Simulation summary

When Cu3 Pt4 Rh1 (I4/mmm, #139) is calculated with r²SCAN, the unscreened Drude plasma frequency ħω_p is 4.52 eV, the lowest principal unscreened plasma frequency is 3.49 eV, the lowest plasmon energy is 22.70 eV, the −ε<sub>1</sub>/ε<sub>2</sub> at 633 nm is 0.69, the percentage of solar radiation absorbed by an opaque slab is 26 % and the fraction of daylight transmitted by a 10-nm-thick film is 17 %.
When Zn3InAlO6 (R3m) is calculated with r²SCAN, the n(Zn 3d) per atom summed over filled states is 9.9, the occupied Zn 3d band centre relative to the VBM is -4.33 eV, the n(In 5s) per atom summed over filled states is 0.5, the occupied In 5s band centre relative to the VBM is -5.05 eV, the n(In 5p) per atom summed over filled states is 0.7 and the occupied In 5p band centre relative to the VBM is -3.46 eV.